Relaxed structures from a DFT study of interstitial B at the coincidence interface of B20 CoSi(001) with Ta-terminated WC-type TaN(0001)

They can include metastable forms and reference structures, such as a clean host or a free molecule. Learned potentials proposed many of the starting structures, and made any amorphous part.

A periodic cell (BCo80N63Si80Ta84), relaxed in r2SCAN with the first 74 atoms held:
308
Lattice="8.7644 0 0 -4.3822 17.5288 0 -0.3116 -1.0505 22.454" pbc="T T T"
Co 3.882 3.992 0.503
Co -0.502 4.121 0.508
Co 3.947 8.681 0.545
Co -0.561 8.758 0.528
Si 7.466 1.862 0.631
Si 3.067 6.29 0.577
Si -1.336 6.476 0.585
Si 2.982 1.716 0.663
Si 3.086 10.933 0.671
Si -1.466 11.014 0.71
Co -0.606 13.179 0.732
Co -0.593 17.106 0.742
Co 4.016 17.264 0.721
Co 4.055 13.082 0.756
Si 3.081 15.164 0.82
Si 1.692 13.062 0.906
Si -1.637 15.138 0.925
Si 1.684 17.248 0.906
Si 1.688 8.6 0.998
Si 1.69 4.043 1.128
Si 6.053 4.155 1.085
Co 0.833 6.434 1.306
Co 5.19 6.435 1.349
Si 6.054 8.641 1.275
Co 0.816 10.894 1.315
Co 5.2 1.917 1.366
Co 0.803 1.946 1.489
Co 0.853 15.151 1.524
Si -2.711 17.23 1.525
Co 5.17 10.843 1.577
Si -2.705 12.961 1.594
Co -3.662 15.147 1.78
N -0.018 4.941 19.437
N -0.019 -0.039 19.543
N 2.909 -0.026 19.532
N 5.828 0.007 19.532
N 7.292 2.448 19.5
N 1.429 2.474 19.473
N 4.379 2.505 19.486
N 2.913 4.954 19.464
N 5.825 4.983 19.461
N -1.473 7.415 19.494
N 1.437 7.44 19.463
N 4.38 7.473 19.518
N 0.001 9.927 19.483
N 2.921 9.933 19.542
N -2.922 9.959 19.544
N -1.463 12.439 19.6
N 1.44 12.474 19.552
N 4.381 12.469 19.633
N -2.93 14.991 19.624
N 0.008 15.025 19.561
N 2.909 14.967 19.618
Ta -1.467 4.138 20.834
Ta 2.89 1.722 20.862
Ta 2.886 6.648 20.875
Ta -1.422 9.074 20.869
Ta 4.372 -0.806 21.004
Ta 7.263 -0.847 20.96
Ta 0.023 1.628 21.005
Ta 5.803 1.726 21.044
Ta 1.437 4.118 21.017
Ta 4.364 4.226 20.956
Ta 0.008 6.552 20.969
Ta 5.821 6.644 21.05
Ta 1.441 9.048 21.025
Ta 4.381 9.159 21.033
Ta 0.008 11.543 21.02
Ta 2.894 11.606 20.99
Ta -1.439 14.159 20.99
Ta 1.46 -0.855 21.132
Ta 1.414 14.095 21.057
Ta -2.907 11.592 21.153
Ta 4.412 14.145 21.185
Co -1.415 5.434 2.612
Co 2.979 5.397 2.642
Co 7.324 0.985 2.723
Si 3.871 3.233 2.723
Si -0.549 3.27 2.723
Si -0.506 7.725 2.707
Si 3.844 7.702 2.713
Co 2.936 9.838 2.703
Co -1.397 9.889 2.745
Co 3.01 1.006 2.816
Si -0.478 12.097 2.867
Si 3.814 12.075 2.91
Co 2.928 14.155 2.878
Si -0.497 16.382 2.939
Co -1.397 14.203 2.979
Si 3.783 16.429 2.96
Si 0.831 5.478 3.45
Si 5.223 5.476 3.47
Si 0.827 9.891 3.529
Si 5.226 1.042 3.573
Si 0.812 1.063 3.624
Co 1.722 3.211 3.583
Co 6.093 3.206 3.563
Co 1.709 7.644 3.574
Co 6.103 7.645 3.57
Si 5.216 9.874 3.624
Si 0.836 14.213 3.706
Co -2.665 12 3.784
Co 1.696 11.994 3.776
Si -3.57 14.222 3.818
Co 1.698 16.339 3.796
Co -2.669 16.357 3.818
Co -0.507 4.161 4.816
Co 3.906 4.153 4.823
Si 7.377 1.896 4.948
Si -1.364 6.309 4.867
Si 3.018 6.301 4.855
Co 3.888 8.543 4.882
Co -0.502 8.555 4.877
Co 3.906 -0.237 5.029
Si 3.011 1.903 4.966
Si -1.351 10.678 5.049
Si 3.01 10.667 5.037
Co 3.875 17.291 5.031
Co -0.488 12.903 5.081
Co 3.877 12.892 5.078
Si 3.002 15.038 5.141
Si -1.362 15.049 5.156
Si 1.623 4.117 5.651
Si 6.031 4.096 5.683
Co 0.754 6.358 5.718
Co 5.164 6.36 5.736
Si 1.632 8.499 5.733
Co 0.741 1.942 5.797
Co 5.173 1.944 5.81
Si 6.047 8.488 5.766
Co 0.762 10.712 5.91
Co 5.149 10.717 5.922
Si -2.736 12.847 5.949
Si 1.645 12.84 5.936
Si -2.763 17.239 5.886
Si 1.642 17.223 5.891
Co -3.626 15.097 6.014
Co 0.778 15.081 5.995
Si 3.849 3.279 7.035
Co -1.435 5.414 6.981
Co 2.953 5.419 6.962
Co 2.952 1.034 7.108
Co 7.331 1.041 7.122
Si -0.595 3.274 7.103
Si 3.854 7.684 7.076
Co 2.935 9.779 7.147
Si -0.582 7.633 7.167
Co -1.43 9.771 7.172
Si -0.549 12.009 7.327
Si 3.831 12.009 7.342
Co -1.439 14.168 7.288
Co 2.948 14.162 7.277
Si -0.544 16.416 7.276
Si 3.822 16.433 7.357
Co 1.673 3.206 7.787
Si 0.751 5.452 7.821
Si 5.237 5.466 7.841
Co 1.623 7.604 7.922
Si 0.751 1.098 7.987
Si 5.214 1.114 7.982
Co 6.081 3.219 7.971
Co 6.092 7.549 8.041
Si 0.779 9.797 8.032
Si 5.226 9.826 8.034
Si -3.592 14.245 8.149
Si 0.824 14.223 8.135
Co -2.703 16.417 8.131
Co 1.685 11.928 8.163
Co -2.678 11.96 8.195
Co 1.721 16.377 8.176
Co 3.89 4.202 9.11
Si 3.03 6.367 9.073
Co 3.876 -0.146 9.324
Si 2.975 1.982 9.285
Co -0.616 4.214 9.264
Co 3.885 8.509 9.257
Co -0.532 8.464 9.419
Co 8.22 -0.104 9.541
Co -0.513 12.938 9.485
Co 3.846 12.942 9.519
Si -1.382 15.157 9.592
Si 1.628 4.065 9.731
Si 2.997 10.592 9.654
Si -1.375 10.674 9.735
Si 2.984 15.106 9.848
Si 7.333 2.083 9.934
Si -1.388 6.295 9.931
Si 5.968 4.215 10.026
Co 0.841 2.129 10.106
Co 4.997 2.11 10.117
Co 0.953 6.159 10.082
Co 4.986 6.288 10.099
Si 1.726 8.317 10.095
Si 5.963 -0.075 10.2
Si 1.73 -0.003 10.155
Si 5.962 8.386 10.171
Si 1.613 12.795 10.25
Co 0.807 10.505 10.295
Co 5.179 10.644 10.291
Si -2.751 12.972 10.25
Co 0.726 15.181 10.309
Co -3.536 15.262 10.328
B 2.921 5.154 10.68
Ta 2.909 1.585 12.148
Ta 7.358 4.074 12.223
Ta 1.476 4.16 12.245
Ta 4.393 4.155 12.164
Ta 2.922 6.732 12.224
Ta -1.437 9.257 12.225
Ta -1.456 14.175 12.247
Ta -0.013 1.531 12.281
Ta 5.86 1.6 12.327
Ta 0.003 6.718 12.28
Ta 5.89 6.678 12.32
Ta 4.35 9.179 12.264
Ta 2.93 11.655 12.26
Ta 0.003 11.758 12.318
Ta 4.358 14.084 12.334
Ta 2.926 16.576 12.281
Ta -0.011 16.683 12.28
Ta 1.472 9.264 12.406
Ta -2.934 11.67 12.449
Ta 1.483 14.18 12.419
Ta -2.968 16.596 12.443
N 1.458 2.438 13.69
N 4.38 2.458 13.682
N 7.319 2.457 13.748
N 0.005 5.009 13.709
N 2.934 4.995 13.681
N 5.856 4.964 13.688
N -1.455 7.53 13.737
N 4.4 7.497 13.748
N -0.011 -0.083 13.825
N 5.833 -0.074 13.77
N 2.909 -0.048 13.765
N 1.456 7.509 13.759
N -0.015 10.035 13.782
N 2.94 10.007 13.796
N 5.842 9.979 13.779
N -1.461 12.514 13.82
N 1.455 12.482 13.816
N -2.927 14.94 13.815
N -0.012 14.999 13.783
N 2.934 14.965 13.839
N 4.387 12.471 13.855
Ta 2.918 1.632 15.141
Ta 1.461 4.135 15.132
Ta 4.382 4.135 15.12
Ta 7.306 4.136 15.139
Ta 2.925 6.648 15.149
Ta -0.003 1.625 15.183
Ta 5.838 1.625 15.179
Ta 5.846 6.645 15.166
Ta 0.001 6.652 15.161
Ta 4.385 9.148 15.201
Ta -1.461 9.157 15.188
Ta 1.46 9.155 15.217
Ta -0.005 11.663 15.235
Ta 2.921 11.655 15.237
Ta -1.463 14.155 15.237
Ta -2.925 16.645 15.249
Ta 2.915 16.648 15.226
Ta -0.008 16.656 15.207
Ta -2.92 11.653 15.267
Ta 4.38 14.144 15.268
Ta 1.456 14.151 15.259
N 2.915 -0.039 16.65
N 1.456 2.466 16.6
N 4.376 2.469 16.597
N 7.298 2.458 16.612
N 0.001 4.965 16.587
N 2.917 4.965 16.58
N 5.836 4.969 16.587
N -1.466 7.47 16.614
N 1.458 7.471 16.615
N 4.382 7.474 16.619
N -0.008 -0.047 16.669
N 5.835 -0.039 16.654
N -0.003 9.98 16.651
N 2.924 9.98 16.663
N 5.838 9.976 16.666
N -1.466 12.486 16.7
N 1.459 12.482 16.691
N 4.379 12.482 16.715
N -2.928 14.978 16.711
N -0.008 14.988 16.687
N 2.92 14.98 16.705
Ta 2.912 1.635 18.045
Ta -1.473 4.129 18.021
Ta 1.452 4.132 18.041
Ta 4.374 4.139 18.034
Ta -0.008 6.625 18.046
Ta 2.916 6.63 18.038
Ta -0.012 1.626 18.075
Ta 5.831 1.636 18.078
Ta 5.832 6.634 18.066
Ta -1.468 9.129 18.068
Ta 1.459 9.133 18.09
Ta 4.38 9.138 18.105
Ta -0.004 11.639 18.121
Ta 2.92 11.64 18.133
Ta -1.465 14.149 18.149
Ta 1.454 14.15 18.147
Ta -2.932 16.654 18.145
Ta -0.008 16.667 18.109
Ta 2.911 16.654 18.118
Ta -2.927 11.643 18.166
Ta 4.377 14.146 18.188

A periodic cell (BCo80N63Si80Ta84), relaxed in r2SCAN with the first 74 atoms held:
308
Lattice="8.7644 0 0 -4.3822 17.5288 0 -0.3116 -1.0505 22.454" pbc="T T T"
Co 3.882 3.992 0.503
Co -0.502 4.121 0.508
Co 3.947 8.681 0.545
Co -0.561 8.758 0.528
Si 7.466 1.862 0.631
Si 3.067 6.29 0.577
Si -1.336 6.476 0.585
Si 2.982 1.716 0.663
Si 3.086 10.933 0.671
Si -1.466 11.014 0.71
Co -0.606 13.179 0.732
Co -0.593 17.106 0.742
Co 4.016 17.264 0.721
Co 4.055 13.082 0.756
Si 3.081 15.164 0.82
Si 1.692 13.062 0.906
Si -1.637 15.138 0.925
Si 1.684 17.248 0.906
Si 1.688 8.6 0.998
Si 1.69 4.043 1.128
Si 6.053 4.155 1.085
Co 0.833 6.434 1.306
Co 5.19 6.435 1.349
Si 6.054 8.641 1.275
Co 0.816 10.894 1.315
Co 5.2 1.917 1.366
Co 0.803 1.946 1.489
Co 0.853 15.151 1.524
Si -2.711 17.23 1.525
Co 5.17 10.843 1.577
Si -2.705 12.961 1.594
Co -3.662 15.147 1.78
N -0.018 4.941 19.437
N -0.019 -0.039 19.543
N 2.909 -0.026 19.532
N 5.828 0.007 19.532
N 7.292 2.448 19.5
N 1.429 2.474 19.473
N 4.379 2.505 19.486
N 2.913 4.954 19.464
N 5.825 4.983 19.461
N -1.473 7.415 19.494
N 1.437 7.44 19.463
N 4.38 7.473 19.518
N 0.001 9.927 19.483
N 2.921 9.933 19.542
N -2.922 9.959 19.544
N -1.463 12.439 19.6
N 1.44 12.474 19.552
N 4.381 12.469 19.633
N -2.93 14.991 19.624
N 0.008 15.025 19.561
N 2.909 14.967 19.618
Ta -1.467 4.138 20.834
Ta 2.89 1.722 20.862
Ta 2.886 6.648 20.875
Ta -1.422 9.074 20.869
Ta 4.372 -0.806 21.004
Ta 7.263 -0.847 20.96
Ta 0.023 1.628 21.005
Ta 5.803 1.726 21.044
Ta 1.437 4.118 21.017
Ta 4.364 4.226 20.956
Ta 0.008 6.552 20.969
Ta 5.821 6.644 21.05
Ta 1.441 9.048 21.025
Ta 4.381 9.159 21.033
Ta 0.008 11.543 21.02
Ta 2.894 11.606 20.99
Ta -1.439 14.159 20.99
Ta 1.46 -0.855 21.132
Ta 1.414 14.095 21.057
Ta -2.907 11.592 21.153
Ta 4.412 14.145 21.185
Co -1.409 5.441 2.616
Co 2.984 5.405 2.646
Co 7.332 1.004 2.731
Si 3.879 3.247 2.73
Si -0.539 3.283 2.731
Si -0.501 7.732 2.706
Si 3.849 7.709 2.715
Co 2.941 9.846 2.701
Co -1.394 9.896 2.74
Co 3.013 1.021 2.819
Si -0.476 12.112 2.858
Si 3.818 12.091 2.896
Co 2.93 14.174 2.877
Si -0.492 16.403 2.939
Co -1.394 14.222 2.975
Si 3.792 16.45 2.958
Si 0.84 5.493 3.458
Si 5.231 5.489 3.475
Si 0.831 9.906 3.522
Si 0.821 1.093 3.633
Si 5.234 1.071 3.579
Co 1.728 3.233 3.597
Co 6.102 3.229 3.576
Co 1.714 7.654 3.574
Co 6.108 7.655 3.571
Si 5.221 9.887 3.62
Si 0.838 14.245 3.699
Co -2.66 12.023 3.772
Co 1.698 12.021 3.757
Si -3.557 14.253 3.814
Co -2.666 16.39 3.819
Co 1.702 16.376 3.789
Co -0.488 4.185 4.833
Co 3.919 4.177 4.837
Si -1.352 6.327 4.877
Si 3.026 6.323 4.864
Co -0.491 8.573 4.87
Co 3.894 8.559 4.881
Co 3.912 -0.199 5.031
Co 8.27 -0.199 5.031
Si 3.025 1.934 4.973
Si 7.399 1.936 4.963
Si -1.344 10.701 5.027
Si 3.017 10.691 5.003
Co 3.881 12.934 5.046
Co -0.493 12.935 5.06
Si -1.356 15.09 5.148
Si 3.011 15.087 5.124
Si 1.641 4.144 5.684
Si 6.053 4.129 5.702
Co 0.765 6.382 5.738
Co 5.173 6.389 5.738
Si 1.64 8.522 5.73
Co 0.766 1.995 5.821
Co 5.189 1.981 5.822
Si 6.049 8.514 5.756
Si 6.036 -0.259 5.89
Si 1.63 -0.239 5.894
Co 0.765 10.745 5.88
Co 5.159 10.755 5.894
Si -2.716 12.889 5.929
Si 1.639 12.9 5.889
Co -3.616 15.147 6.003
Co 0.778 15.139 5.976
Si 3.859 3.313 7.043
Co -1.41 5.448 7.009
Co 2.964 5.454 6.978
Co 2.958 1.088 7.13
Co 7.353 1.087 7.129
Si 3.849 7.693 7.108
Co -1.421 9.801 7.135
Co 2.967 9.829 7.111
Si -0.548 3.318 7.156
Si -0.562 7.668 7.166
Si 3.87 12.131 7.232
Co 2.949 14.233 7.245
Si -0.569 12.048 7.301
Co -1.434 14.225 7.279
Si -0.539 16.471 7.284
Si 3.837 16.489 7.356
Si 5.255 5.525 7.841
Co 1.693 3.294 7.888
Si 0.782 5.471 7.86
Co 1.665 7.624 7.928
Si 0.772 1.186 8.024
Si 5.234 1.161 7.995
Co 6.131 3.252 7.988
Co 6.091 7.613 8.032
Si 0.799 9.842 7.994
Si 5.247 9.852 8.005
Co 1.635 12.057 8.068
Si -3.564 14.314 8.132
Si 0.808 14.29 8.114
Co -2.692 16.482 8.147
Co -2.664 11.985 8.195
Co 1.725 16.429 8.173
Co 3.96 4.231 9.065
Si 2.998 6.32 9.228
Si 3.096 10.87 9.195
Co 3.886 -0.093 9.346
Si 3.01 2.043 9.31
Co -0.553 4.236 9.336
Co 3.857 8.598 9.292
Co -0.536 8.549 9.384
Co 8.235 -0.039 9.537
Co -0.514 12.973 9.488
Co 3.882 13.026 9.457
Si -1.377 15.203 9.607
Si 2.993 15.164 9.822
Si 7.369 2.129 9.929
Si 1.946 4.24 9.93
Si -1.398 6.347 9.874
Si -1.355 10.739 9.865
Si 5.985 4.299 10.032
Co 5.035 2.179 10.129
Co 0.902 2.261 10.149
Co 0.886 6.191 10.071
Co 4.997 6.372 10.087
Si 1.612 8.261 10.085
Si 5.977 -0.042 10.206
Si 1.715 0.068 10.176
Si 5.979 8.44 10.161
Co 0.953 10.582 10.223
Si 1.64 12.866 10.212
Si -2.756 12.999 10.249
Co 5.103 10.648 10.272
Co 0.743 15.198 10.308
Co -3.536 15.295 10.322
B 2.887 9.731 10.75
Ta 4.348 4.137 12.118
Ta 2.905 1.582 12.156
Ta 7.325 4.047 12.24
Ta 2.903 6.6 12.161
Ta 2.927 11.624 12.244
Ta -1.445 14.154 12.238
Ta -0.017 1.509 12.274
Ta 5.851 1.582 12.33
Ta 1.401 4.126 12.305
Ta 5.886 6.63 12.302
Ta -0.029 6.668 12.283
Ta 4.379 9.092 12.321
Ta -1.443 9.222 12.251
Ta 0.018 11.721 12.3
Ta 4.356 14.075 12.329
Ta 2.935 16.564 12.274
Ta -0.005 16.667 12.285
Ta 1.48 9.18 12.434
Ta -2.934 11.644 12.44
Ta 1.49 14.167 12.421
Ta -2.959 16.58 12.442
N 1.447 2.411 13.701
N 4.365 2.445 13.676
N 5.834 4.933 13.682
N -0.03 4.983 13.736
N 2.909 4.961 13.672
N 4.388 7.441 13.747
N -1.465 7.5 13.749
N -0.008 -0.102 13.823
N 2.911 -0.063 13.768
N 5.833 -0.091 13.771
N 7.309 2.436 13.752
N 1.453 7.456 13.753
N -0.014 10.014 13.79
N 2.945 9.97 13.793
N 5.843 9.958 13.793
N 4.383 12.449 13.841
N -1.46 12.493 13.802
N 1.46 12.46 13.808
N -2.926 14.921 13.81
N -0.012 14.981 13.782
N 2.937 14.95 13.836
Ta 2.912 1.614 15.145
Ta 1.448 4.115 15.145
Ta 4.371 4.115 15.112
Ta 7.292 4.115 15.148
Ta 2.916 6.621 15.142
Ta -0.009 1.606 15.185
Ta 5.831 1.608 15.18
Ta -0.01 6.633 15.169
Ta 5.836 6.622 15.166
Ta -1.463 9.139 15.193
Ta 1.457 9.134 15.222
Ta 4.383 9.125 15.211
Ta -0.002 11.645 15.227
Ta 2.922 11.635 15.231
Ta -1.462 14.138 15.232
Ta -2.926 16.628 15.249
Ta -0.009 16.64 15.208
Ta 2.914 16.632 15.224
Ta -2.922 11.636 15.262
Ta 1.457 14.134 15.256
Ta 4.38 14.127 15.262
N 7.292 2.445 16.615
N 1.45 2.451 16.605
N 4.37 2.457 16.597
N -0.008 4.951 16.594
N 2.912 4.952 16.582
N 5.827 4.954 16.588
N -1.472 7.456 16.618
N 1.455 7.455 16.616
N 4.376 7.456 16.62
N -0.009 -0.059 16.669
N 2.913 -0.051 16.651
N 5.833 -0.051 16.654
N -0.004 9.968 16.652
N 2.922 9.966 16.664
N 5.836 9.965 16.668
N -1.466 12.473 16.694
N 1.459 12.469 16.687
N 4.379 12.47 16.711
N -2.928 14.966 16.708
N -0.009 14.976 16.684
N 2.921 14.968 16.702
Ta 2.91 1.627 18.046
Ta -1.477 4.122 18.024
Ta 1.449 4.125 18.045
Ta 4.37 4.132 18.034
Ta -0.011 6.618 18.049
Ta 2.913 6.622 18.038
Ta -0.014 1.618 18.077
Ta 5.829 1.629 18.079
Ta 5.829 6.627 18.067
Ta -1.47 9.122 18.07
Ta 1.458 9.126 18.091
Ta 4.379 9.131 18.106
Ta -0.005 11.633 18.119
Ta 2.919 11.634 18.131
Ta -1.465 14.142 18.147
Ta 1.454 14.144 18.145
Ta -2.932 16.647 18.145
Ta 2.911 16.647 18.118
Ta -0.009 16.66 18.109
Ta -2.927 11.637 18.164
Ta 4.377 14.139 18.186

A periodic cell (BCo80N63Si80Ta84), relaxed in r2SCAN with the first 74 atoms held:
308
Lattice="8.7644 0 0 -4.3822 17.5288 0 -0.3116 -1.0505 22.454" pbc="T T T"
Co 3.882 3.992 0.503
Co -0.502 4.121 0.508
Co 3.947 8.681 0.545
Co -0.561 8.758 0.528
Si 7.466 1.862 0.631
Si 3.067 6.29 0.577
Si -1.336 6.476 0.585
Si 2.982 1.716 0.663
Si 3.086 10.933 0.671
Si -1.466 11.014 0.71
Co -0.606 13.179 0.732
Co -0.593 17.106 0.742
Co 4.016 17.264 0.721
Co 4.055 13.082 0.756
Si 3.081 15.164 0.82
Si 1.692 13.062 0.906
Si -1.637 15.138 0.925
Si 1.684 17.248 0.906
Si 1.688 8.6 0.998
Si 1.69 4.043 1.128
Si 6.053 4.155 1.085
Co 0.833 6.434 1.306
Co 5.19 6.435 1.349
Si 6.054 8.641 1.275
Co 0.816 10.894 1.315
Co 5.2 1.917 1.366
Co 0.803 1.946 1.489
Co 0.853 15.151 1.524
Si -2.711 17.23 1.525
Co 5.17 10.843 1.577
Si -2.705 12.961 1.594
Co -3.662 15.147 1.78
N -0.018 4.941 19.437
N -0.019 -0.039 19.543
N 2.909 -0.026 19.532
N 5.828 0.007 19.532
N 7.292 2.448 19.5
N 1.429 2.474 19.473
N 4.379 2.505 19.486
N 2.913 4.954 19.464
N 5.825 4.983 19.461
N -1.473 7.415 19.494
N 1.437 7.44 19.463
N 4.38 7.473 19.518
N 0.001 9.927 19.483
N 2.921 9.933 19.542
N -2.922 9.959 19.544
N -1.463 12.439 19.6
N 1.44 12.474 19.552
N 4.381 12.469 19.633
N -2.93 14.991 19.624
N 0.008 15.025 19.561
N 2.909 14.967 19.618
Ta -1.467 4.138 20.834
Ta 2.89 1.722 20.862
Ta 2.886 6.648 20.875
Ta -1.422 9.074 20.869
Ta 4.372 -0.806 21.004
Ta 7.263 -0.847 20.96
Ta 0.023 1.628 21.005
Ta 5.803 1.726 21.044
Ta 1.437 4.118 21.017
Ta 4.364 4.226 20.956
Ta 0.008 6.552 20.969
Ta 5.821 6.644 21.05
Ta 1.441 9.048 21.025
Ta 4.381 9.159 21.033
Ta 0.008 11.543 21.02
Ta 2.894 11.606 20.99
Ta -1.439 14.159 20.99
Ta 1.46 -0.855 21.132
Ta 1.414 14.095 21.057
Ta -2.907 11.592 21.153
Ta 4.412 14.145 21.185
Co -1.418 5.437 2.614
Co 2.978 5.401 2.643
Co 7.324 0.989 2.724
Si 3.871 3.24 2.722
Si -0.551 3.274 2.724
Si -0.507 7.729 2.708
Si 3.844 7.705 2.716
Co 2.937 9.841 2.704
Co -1.399 9.891 2.746
Co 3.01 1.009 2.813
Si -0.478 12.099 2.867
Si 3.814 12.077 2.911
Co 2.929 14.157 2.878
Si -0.497 16.383 2.935
Co -1.397 14.205 2.978
Si 3.783 16.432 2.957
Si 0.829 5.484 3.45
Si 5.22 5.482 3.472
Si 0.827 9.895 3.53
Si 5.228 1.048 3.571
Si 0.811 1.07 3.623
Co 1.718 3.222 3.581
Co 6.091 3.213 3.567
Co 1.708 7.65 3.572
Co 6.099 7.651 3.572
Si 5.213 9.877 3.626
Si 0.837 14.215 3.704
Co -2.666 12.004 3.784
Co 1.696 11.997 3.778
Si -3.571 14.224 3.818
Co 1.699 16.343 3.794
Co -2.671 16.36 3.814
Co -0.512 4.17 4.819
Co 3.901 4.164 4.826
Si 3.015 1.915 4.945
Si 7.378 1.907 4.949
Si -1.372 6.317 4.867
Si 3.013 6.309 4.863
Co 3.887 8.545 4.89
Co -0.503 8.563 4.877
Co 3.913 -0.233 5.017
Co 8.252 -0.23 5.027
Si -1.351 10.684 5.05
Si 3.011 10.67 5.04
Co -0.487 12.908 5.08
Co 3.876 12.898 5.079
Si 3.003 15.045 5.14
Si -1.362 15.054 5.151
Si 1.62 4.128 5.654
Si 6.028 4.106 5.69
Co 0.749 6.373 5.706
Co 5.154 6.368 5.742
Si 1.635 8.504 5.738
Co 0.737 1.959 5.789
Co 5.174 1.955 5.814
Si 6.038 8.495 5.771
Co 0.763 10.719 5.911
Co 5.147 10.727 5.923
Si 1.647 12.848 5.937
Si -2.735 12.854 5.949
Si -2.777 17.246 5.876
Si 1.645 17.232 5.888
Co -3.627 15.105 6.011
Co 0.782 15.086 5.989
Si 3.842 3.301 7.021
Co -1.45 5.434 6.983
Co 2.934 5.434 6.98
Co 2.959 1.035 7.051
Co 7.34 1.056 7.123
Si -0.599 3.289 7.114
Si 3.836 7.661 7.117
Si -0.577 7.654 7.161
Co -1.433 9.783 7.171
Co 2.938 9.781 7.152
Si -0.549 12.018 7.327
Si 3.831 12.021 7.343
Co -1.438 14.179 7.286
Co 2.95 14.179 7.281
Si -0.541 16.417 7.256
Si 3.829 16.451 7.361
Co 1.643 3.254 7.804
Si 0.711 5.486 7.792
Si 5.22 5.489 7.854
Co 1.639 7.6 7.933
Si 0.752 1.137 7.988
Si 5.236 1.131 7.986
Co 6.085 3.224 7.991
Co 6.091 7.571 8.031
Si 0.789 9.808 8.03
Si 5.219 9.836 8.033
Si 0.826 14.237 8.134
Si -3.589 14.259 8.148
Co -2.701 16.436 8.125
Co 1.686 11.941 8.162
Co -2.678 11.971 8.196
Co 1.727 16.396 8.181
Si 2.984 1.888 9.103
Co 3.856 4.178 9.09
Co 3.897 -0.15 9.298
Co -0.601 4.219 9.29
Si 2.988 6.319 9.251
Co 3.883 8.522 9.268
Co -0.531 8.494 9.4
Co -0.512 12.952 9.484
Co 3.848 12.956 9.518
Co 8.245 -0.03 9.552
Si -1.38 15.161 9.588
Si 1.689 4.318 9.715
Si 2.997 10.604 9.65
Si -1.374 10.696 9.748
Si 2.986 15.121 9.847
Si -1.419 6.328 9.877
Si 7.369 2.126 9.965
Si 5.96 4.258 10.031
Co 0.853 6.244 10.046
Co 5.003 6.334 10.085
Si 1.728 8.332 10.096
Si 5.965 -0.062 10.209
Si 1.751 -0.011 10.163
Co 1.024 2.221 10.159
Co 4.908 2.156 10.172
Si 5.968 8.422 10.159
Co 0.811 10.52 10.295
Co 5.175 10.659 10.295
Si 1.615 12.803 10.252
Si -2.752 12.983 10.251
Co 0.733 15.195 10.309
Co -3.538 15.281 10.326
B 3.001 3.169 10.687
Ta 2.923 6.687 12.134
Ta 2.892 1.535 12.239
Ta 7.353 4.075 12.232
Ta 1.472 4.156 12.246
Ta 4.415 4.163 12.181
Ta -1.435 9.254 12.227
Ta -1.454 14.173 12.248
Ta -0.017 1.522 12.286
Ta 5.874 1.588 12.331
Ta -0.009 6.706 12.267
Ta 5.894 6.685 12.304
Ta 4.346 9.166 12.256
Ta 2.932 11.65 12.258
Ta 0.004 11.76 12.317
Ta 4.358 14.084 12.335
Ta 2.939 16.575 12.281
Ta -0.01 16.676 12.29
Ta 1.48 9.253 12.403
Ta -2.931 11.671 12.447
Ta 1.485 14.182 12.422
Ta -2.973 16.587 12.456
N 1.46 2.43 13.703
N 4.381 2.455 13.694
N 7.324 2.455 13.749
N 0.002 5.001 13.704
N 2.933 4.985 13.66
N 5.864 4.967 13.686
N -1.454 7.53 13.74
N 1.465 7.496 13.728
N 4.394 7.486 13.72
N -0.011 -0.083 13.833
N 2.908 -0.073 13.8
N 5.836 -0.077 13.776
N -0.012 10.031 13.779
N 2.942 10 13.792
N 5.84 9.975 13.772
N -1.46 12.511 13.822
N 1.457 12.479 13.815
N -2.928 14.934 13.822
N -0.011 14.994 13.788
N 2.936 14.963 13.842
N 4.387 12.467 13.853
Ta 1.461 4.134 15.131
Ta 4.385 4.134 15.121
Ta 7.309 4.134 15.141
Ta 2.925 6.644 15.126
Ta -0.002 1.621 15.19
Ta 2.92 1.625 15.162
Ta 5.839 1.622 15.185
Ta 5.846 6.644 15.159
Ta 0.003 6.651 15.153
Ta 4.385 9.144 15.194
Ta -1.46 9.154 15.184
Ta 1.462 9.15 15.21
Ta -0.003 11.658 15.233
Ta 2.922 11.65 15.235
Ta -1.462 14.149 15.24
Ta -0.005 16.649 15.217
Ta 2.915 16.644 15.231
Ta -2.92 11.649 15.265
Ta 1.458 14.147 15.261
Ta 4.38 14.14 15.27
Ta -2.926 16.638 15.26
N 1.455 2.466 16.604
N 4.377 2.468 16.601
N 7.299 2.458 16.614
N 0.002 4.964 16.584
N 2.918 4.966 16.574
N 5.837 4.968 16.585
N -1.465 7.467 16.61
N 1.46 7.467 16.606
N 4.38 7.47 16.61
N -0.002 9.976 16.649
N -0.008 -0.049 16.674
N 2.915 -0.045 16.659
N 5.836 -0.041 16.658
N 2.925 9.975 16.66
N 5.837 9.973 16.663
N -1.465 12.482 16.7
N 1.46 12.478 16.691
N 4.379 12.478 16.715
N -2.927 14.973 16.715
N -0.007 14.984 16.69
N 2.921 14.976 16.707
Ta -1.473 4.13 18.022
Ta 1.453 4.133 18.041
Ta 4.374 4.14 18.034
Ta -0.007 6.624 18.043
Ta 2.916 6.63 18.032
Ta -0.012 1.625 18.079
Ta 2.912 1.634 18.05
Ta 5.832 1.635 18.081
Ta 5.832 6.634 18.063
Ta -1.468 9.127 18.067
Ta 1.459 9.13 18.087
Ta 4.38 9.136 18.102
Ta -0.004 11.637 18.121
Ta 2.92 11.637 18.132
Ta 1.455 14.148 18.148
Ta -2.932 16.652 18.15
Ta -0.008 16.665 18.114
Ta 2.912 16.652 18.121
Ta -2.927 11.64 18.165
Ta -1.464 14.146 18.151
Ta 4.377 14.143 18.19
